{"compound": "TiTaZn2", "space_group": "P4/mmm", "method": "DFT (PBEsol)", "magnetic moment [μB per atom]": 0.03}
{"compound": "In₂GeBi₂", "space_group": "C2/m", "method": "DFT (PBEsol)", "remark": "without LO-TO splitting", "highest zone-center phonon [cm⁻¹]": 122}